Computed values

Sm2Ti2O7 (Fd-3m) / r²SCAN (remark: without LO-TO splitting) / highest Γ-point phonon frequency 757 cm^-1
TaMo7 (C2/m), spin-orbit: if heavy / the bands' velocities (r2SCAN, with PBEsol's spin-orbit correction) / unscreened plasma frequency (r2SCAN, spin-orbit corrected where applicable) 7.50 eV
Mo2AlC MAX phase (P63/mmc) / r²SCAN / modulus of rigidity (G) 129 GPa / modulus of elasticity 322 GPa
Sc2O (Fd-3m) / Meep, on r2SCAN / wire-grid polarizer extinction ratio at 193 nm 9.4 dB / pass-axis transmittance of the wire grid at 193 nm 22 %